With HISS, we obtain for MnAgBr3 (space group C2/m) a calculated bandgap energy of 3.89 eV.
With BLYP, we obtain for a (101) slab of Pd3Mn2 (space group I4/mmm) (t_film = 9.0 Å) (remark: not the ground state; doubtful: it includes the strain energy of another functional's geometry) an E_surf of 1.24 J m-2.